Computed values

transition-state theory on ωB97M-V//r2SCAN+rVV10 gives the reaction [C6H6N]* + GaMe3 → Me* + [C6H6N]GaMe2 (GaMe3 = trimethylgallium) at a full inhibitor layer of aniline (bound by aniline + OH* → C6H6N* + H2O; 4.2 per nm²), less one molecule per cell, on amorphous HfO$_2$ film surface with an areal OH density of 6.7/nm² (A = 1.19 nm², P = 10 Pa) (remark: not checked against measurements; from a constrained structure, not a true saddle; one patch of a glass that a learned potential made; the products lie above the transition state; with estimated vibrations) a log₁₀ of the net reaction rate per surface site (s⁻¹) at 150 °C, side reactions ignored of -7.3, a log₁₀ of the net reaction rate per surface site (s⁻¹) at 250 °C, side reactions ignored of -6.5 and a log₁₀ of the net reaction rate per surface site (s⁻¹) at 350 °C, side reactions ignored of -6.0.